compound  symmetry  system  theory  remark  result
isolated Na atom on unsupported graphene with a divacancy whose rim has 4 C sites occupied by N  -  adatom binding site, substrate supercell of 70 atoms  r²SCAN+rVV10  -  work function on the side with the atom 3.67 eV
Pca2_1 Hf<sub>0.5</sub>Zr<sub>0.5</sub>O<sub>2</sub> (011) slab in vacuum (8 cation layers)  -  polarization along the c axis, alternating Hf/Zr layers, coverage of 3 HCl per 37 Å² on each surface  r²SCAN+rVV10  not checked against measurements; it may have no barrier to the lower form; only metastable  mean Bader charge of the cations in cation layer 1 from the face the polarization points toward 2.58 e; mean Bader charge of the cations in cation layer 2 from the face the polarization points toward 2.66 e; mean Bader charge of the cations in cation layer 3 from the face the polarization points toward 2.67 e; mean Bader charge of the cations in cation layer 4 from the face the polarization points toward 2.67 e; mean Bader charge of the cations in cation layer 5 from the face the polarization points toward 2.67 e; mean Bader charge of the cations in cation layer 6 from the face the polarization points toward 2.67 e
the Si vacancy on Ni/Si-terminated MnP-type NiSi(010)  -  ideal cut  r²SCAN  not checked against measurements; its lowest form is 2 × Si vacancy plus Si on Ni's site plus Ni adatom; a lower form of the defect may exist; this ideal face wouldn't be stable in equilibrium  harmonic TST attempt frequency for the [100] hop 100 THz; imaginary frequency at the top of the migration barrier along [100], given as a positive number 2.6 THz
vapor-phase Bi(NH<sub>2</sub>)<sub>2</sub> splitting into neutral Bi(NH<sub>2</sub>) and NH<sub>2</sub> fragments  -  -  r²SCAN-D4//ωB97X-D3(BJ)  not checked against measurements  bond strength (BDE, 0 K) 1.86 eV
a-InGaO (In:Ga = 3:1)  -  Ga atom (bonded to 4 O; 2.95 Å from the defect) at an O vacancy holding one H (charge +1; as H on metal; the missing O was bonded to 2 In and 1 Ga; nearest metals Ga at 1.8 Å, In at 2.6 Å, In at 2.6 Å, Ga at 2.9 Å and In at 3.6 Å)  r²SCAN  such values missed their lab check; a learned potential made the glass; the sign means little, as η is near 1  nuclear quadrupole coupling constant C_Q of ⁷¹Ga -9.4 MHz; η<sub>Q</sub> 0.98
gaseous Ti(MeCp)F3  -  name: trifluoro(methylcyclopentadienyl)titanium  binary-encounter-Bethe (BEB) theory on Hartree-Fock orbitals with an ωB97M-V threshold  not checked against measurements; Hartree-Fock's electronic state may differ from DFT's  total ionisation cross section σ<sub>ion</sub> for 70 eV electrons 16.7 Å²; total ionisation cross section σ<sub>ion</sub> for 100 eV electrons 17.1 Å²; total ionisation cross section σ<sub>ion</sub> for 200 eV electrons 14.6 Å²; total ionisation cross section σ<sub>ion</sub> for 500 eV electrons 9.11 Å²; total ionisation cross section σ<sub>ion</sub> for 1000 eV electrons 5.67 Å²
otherwise clean Si(001)-2×1  -  reaction Cl* + H* → HCl(g) (recombinative desorption) at facing atoms of two dimer rows (Ge-Cl and Ge-H), 2.36 nm² cell  transition-state theory on rev-vdW-DF2//r²SCAN+rVV10  r2SCAN+rVV10 missed its lab check on barriers; a state with two lone dangling bonds may have a lower, spin-polarized form; the products lie above the transition state  log10 of the rate constant in s⁻¹ at 400 °C 6.3; log10 of the rate constant in s⁻¹ at 600 °C 8.0; log10 of the rate constant in s⁻¹ at 800 °C 9.0; log10 of the rate constant in s⁻¹ at 1000 °C 9.7
Zn/Zr co-doped zinc-blende AlN (12.5% Zn and 12.5% Zr, as fractions of cation sites)  -  fully relaxed, single Al<sub>36</sub>Zn<sub>6</sub>Zr<sub>6</sub>N<sub>48</sub> SQS  r²SCAN+rVV10  -  effective coordination number of N 3.9; average bond length l<sub>av</sub> of N 1.926 Å
amorphous In-Ga-Zn oxide (In:Ga:Zn = 1:1:2)  -  O atom (bonded to 2 In and 2 Zn; 2.39 Å from the defect) at an O vacancy holding one H (charge -1; as H on metal; the missing O was bonded to 1 In and 2 Zn; nearest metals Zn at 1.6 Å, Zn at 1.9 Å, In at 2.0 Å, Zn at 3.0 Å and Zn at 3.1 Å)  LAK on r²SCAN geometries  such values missed their lab check; a learned potential made the glass; it may ionize in a larger cell; metals trap two of the electrons, and in HSE06 such forms are almost never as stable as charge +1  nuclear quadrupole coupling constant C_Q of ¹⁷O -2.10 MHz
amorphous InGaZnO<sub>4</sub> generated with a cooling rate of 3 K/ps  -  Ga atom (with a share of the trapped electrons; neighbours O at 1.88, 1.90 and 1.91 Å; nearest metal In at 2.66 Å; 3.06 Å from the defect) at interstitial H (charge -1; as a hydroxyl; nearest metals Ga at 2.4 Å, Zn at 2.5 Å, Zn at 2.9 Å, Zn at 2.9 Å and Ga at 3.1 Å)  r²SCAN  not checked against measurements; a learned potential made the glass; metals trap two of the electrons, and in HSE06 such forms are almost never as stable as charge +1; without the cell's charged background, about 0.2 eV higher per unit of positive charge; with the core hole its sign may differ  Ga 1s binding energy shift in the initial-state approximation, relative to the Ga mean in the pristine film 0.06 eV; initial-state Ga 1s core-level shift (CLS) from the same atom's binding energy in the pristine structure 0.29 eV
gaseous CoCp(CO)(CNMe)  -  CNMe: methyl isocyanide  PBE0-D3(BJ)  -  shortest center-to-ligand Co-C distance 1.712 Å; longest cobalt-carbon distance from centre to ligand 2.100 Å; q<sub>IAO</sub> of the central Co 0.64 e; Bader partial charge on the Co centre 0.60 e
the gas-phase reaction Lu(NEtMe)3 → Lu(NEtMe)2 + NEtMe  -  -  a collision-limit estimate on CCSD(T)//PBE0-D3(BJ)  not checked against measurements  log10 of the upper-bound first-order rate constant (s⁻¹) in the high-pressure limit at 200 °C -18.0; log10 of the upper-bound first-order rate constant (s⁻¹) in the high-pressure limit at 300 °C -11.2; log10 of the upper-bound first-order rate constant (s⁻¹) in the high-pressure limit at 400 °C -6.4
non-polar orthorhombic (Pbcn) HfO2 with Ce on 6.25% of the cation sites  -  clamped to the polar phase's (001) plane at +2% biaxial strain, in its own lowest orientation, one quasi-random Hf30Ce2O64 cell  r²SCAN+rVV10  not checked against measurements  min(a<sub>pc</sub>, b<sub>pc</sub>, c<sub>pc</sub>) 5.147 Å; second-longest pseudocubic lattice parameter 5.357 Å; longest pseudocubic lattice parameter 5.526 Å
gas-phase dissociative electron attachment e⁻ + Si(NHSiMe3) → Si⁻ + NHSiMe3  -  -  r²SCAN-D4//ωB97X-D3(BJ)  not checked against measurements  reaction threshold energy from thermochemistry at 0 K 2.96 eV
w-Al<sub>0.75</sub>Sc<sub>0.25</sub>N:Ga with Ga at 16.7% of cation sites  -  (0001) film, 0% biaxial strain, one Al<sub>28</sub>Sc<sub>12</sub>Ga<sub>8</sub>N<sub>48</sub> SQS, single-domain  r²SCAN+rVV10  this method missed its lab check  piezoelectric charge constant d<sub>33</sub>,f of a clamped film, perpendicular to the film plane 7.77 pm/V
Mo(PF)F(ads) → Mo(PF)(ads) + F(ads) on the Mo(110) surface  -  -  harmonic transition-state theory on r²SCAN+rVV10//rev-vdW-DF2  the same calculation in rev-vdW-DF2 missed its lab check on barriers  log10(k<sub>f</sub>/s⁻¹) at 200 °C 6.5; log10(k<sub>f</sub>/s⁻¹) at 300 °C 7.6; log10(k<sub>f</sub>/s⁻¹) at 400 °C 8.4; log10 of the reverse rate constant in s⁻¹ at 300 °C, per site at unit coverages 9.8
gaseous Co(CO)⁻  -  triplet, anion of: carbonylcobalt  ωB97X-D3(BJ)  -  harm. freq. (mode 1/4, ascending) 303 cm-1; harm. freq. (mode 2/4, ascending) 306 cm-1; harm. freq. (mode 3/4, ascending) 541 cm-1; harm. freq. (mode 4/4, ascending) 1895 cm-1
NiAl  Pm-3m  substrate-free layer, 0.61 nm thick, parallel to the (110) plane, 3 layers of atoms, upper face decorated with ordered oxygen adatoms (8.6 nm⁻²), J ∥ [1-10], T = 300 K  r²SCAN  not checked against measurements  ballistic conductance normalised to width 3.06 G₀/nm; ballistic conductance normalised to cross-sectional area 0.390 ×10¹⁵ S/m²; ballistic conductance per unit area normalised by its bulk value 0.379; σ/σ<sub>bulk</sub> (same constant τ) 0.213; ballistic conductance normalized to the clean-film value in the same crystallographic direction 0.458
beta-Ga<sub>2</sub>O<sub>3</sub>  -  O interstitial, lowest-energy structure taken separately for each charge  HSE06  not checked against measurements  lowest principal value of the defect elastic dipole, q = -2, Fermi energy at the valence-band maximum (expansion positive) -2.6 eV; intermediate principal component of the defect elastic dipole in charge state -2, Fermi energy at the valence-band maximum, positive for a defect that expands the host 16.8 eV; P<sub>1</sub> in the -2 charge state for E<sub>F</sub> = E<sub>v</sub> (elastic dipole principal values ordered P<sub>1</sub> ≥ P<sub>2</sub> ≥ P<sub>3</sub>, positive for dilatation of the crystal) 24.0 eV
Si-doped, O-deficient polar orthorhombic Pca2_1 HfO<sub>2</sub> with Si on 6.25% of cation sites and uncompensated vacancies on 1.56% of O sites  -  fully relaxed, single Hf<sub>30</sub>Si<sub>2</sub>O<sub>63</sub> SQS  r²SCAN  not checked against measurements  a-axis lattice constant 5.272 Å; unit-cell parameter b 4.996 Å; unit-cell dimension along the c axis 5.016 Å
amorphous Al2O3 with 7.2 OH per nm²  -  reaction [C2H3O2]* + WF6 → F* + [C2H3O2]WF5* at a full inhibitor layer of acetic acid (bound by AcOH + OH* → C2H3O2* + H2O; 5.4 per nm²), 1.11 nm² cell, gas at 10 Pa  transition-state theory on ωB97M-V//r²SCAN+rVV10  not checked against measurements; an unconfirmed saddle; one patch of a glass that a learned potential made; other bonds change too; the reference layer relaxed to a lower form; the slab has a lower form; with estimated vibrations  Arrhenius activation energy for reaction from the adsorbed state (400 °C) 1.44 eV; log10 of the first-order rate constant for reaction of the adsorbed species, in s⁻¹, at 400 °C 2.5; log10 of the reverse rate constant in s⁻¹ at 400 °C 6.6; log10 of the forward rate per site in s⁻¹ at 400 °C, ignoring the reverse reaction -8.2
Ruddlesden-Popper Sr3Ti2O7 with 4 Ba for Sr in 2 formula units  -  lowest arrangement found, stress-free, space group I4/mmm, the ideal Ruddlesden-Popper cell's axes a ≤ b, single domain at 0 K and fixed strain  LDA  the same calculation in r2SCAN+rVV10 missed its lab check; functionals disagree on whether it's polar  dielectric constant along b between fields of ±1 MV/cm 171; induced dipole moment per unit volume along b in a 1 MV/cm field 15.08 μC/cm²; energy stored per unit volume in a 1 MV/cm field parallel to b 4.64 J/cm³
amorphous MoO<sub>3</sub> surface bearing 4.1 OH groups per square nanometer, a model of the native oxide on Mo metal  -  reaction BuSH → SBu* + H* (by S-H scission; BuSH = butanethiol), 1.46 nm² surface unit cell  optB88-vdW//r²SCAN+rVV10  not checked against measurements; one patch of a glass that a learned potential made  E(adsorbed products) − E(separated reactants) -0.17 eV
rutile TiO2 with 1 Sn for Ti in 8 formula units  -  (110) film at +2% biaxial strain, space group Cm, the ideal rutile cell's axes a ≤ b  PBEsol  not checked against measurements  a-axis lattice constant 4.645 Å; b lattice parameter 4.645 Å; length of lattice vector c 3.033 Å; cell volume divided by the number of formula units 32.70 Å³; largest deviation of α, β or γ from 90° 2.0 degrees
Pt5Ga3  Cmmm  r2SCAN structure, axes c < a < b  r²SCAN + SOC  the lattice has imaginary phonons at 295 K in one or more functionals  G/A (ballistic) across (111) 0.525 ×10¹⁵ S/m²
diamond(100)-(2×1), with one H on each dimer atom  -  band of the bend of CH bonded to three C (the lower in wavenumber of 2 such; 8 modes per cell), 1.0 nm² cell  r²SCAN+rVV10  less sure, as it couples to atoms that were held  ν̃_harm of the band's lowest-wavenumber component 1130 cm-1; highest harmonic frequency in the band 1155 cm-1
isolated slab with 5 metal-atom layers built from bulk P42/nmc HfO<sub>2</sub> in the (101) orientation  -  Miller indices refer to a 3.6 × 3.6 × 5.2 Å cell, 1 O per 45 Å² cell on each surface replaced by 2 Cl each  r²SCAN+rVV10  not checked against measurements  mean cation q<sub>Bader</sub> (cation layer 1 from the surface, two-face average) 2.63 e; mean cation q<sub>Bader</sub> (cation layer 2 from the surface, two-face average) 2.67 e; mean cation q<sub>Bader</sub> (cation layer 3 from the surface, two-face average) 2.68 e
clean (100)-oriented TiN surface  -  N atom (bonded to 2 C and Si) of intact adsorbed SiH3(NiPr2), surface coverage 0.86 nm⁻²  r²SCAN ΔSCF on r²SCAN+rVV10 geometries  its lab check passed, but had no case like this  initial-state component of the N 1s binding energy shift with respect to the substrate line 0.73 eV
CaF2-type CoSi<sub>2</sub>  -  W incorporated on the Co sublattice  PBEsol  not checked against measurements  Ω<sub>rel</sub> 10.3 Å³; lowest (most negative or least positive) strain derivative of the formation energy among defect orientations, (001) biaxial tension -294 meV/%; upper bound over defect orientations of the formation energy change per unit tensile biaxial strain in the (001) plane 1 meV/%; dE_f/dε for uniaxial stress ∥ [100] (ε > 0 in tension, min. over orientations) -91 meV/%; dE_f/dε for uniaxial stress ∥ [100] (ε > 0 in tension, max. over orientations) 92 meV/%
the (11-23)[1-100] symmetric tilt grain boundary in hcp Ru  -  -  PBEsol + Landauer transport  the same calculation in r2SCAN missed its lab check  area-specific resistance 0.647 fΩ m²; ⟨R⟩, average electron reflection probability 52.8 %; area-normalized Landauer conductance 0.8167 ×10¹⁵ S/m²
polar orthorhombic (Pca21) ZrO2 with Sc on 6.25% of the cation sites and compensating vacancies on 1.56% of the O sites  -  (111) film at -3% biaxial strain, one quasi-random Zr30Sc2O63 cell, uniform polarization reversal through the tetragonal structure  r²SCAN+rVV10  this method missed its lab check; the path passes a structure below both polar states; real films switch at far lower fields  E<sub>c</sub>,int from the path's maximum slope, forward direction 7.3 MV/cm; homogeneous-switching coercive field from the path's steepest slope, backward 9.5 MV/cm
3C-SiC  F-43m  interstitial N  HSE06  a lower state may be missing; a charge may not be stable; this method missed its lab check  lowest thermodynamically stable charge state -1 e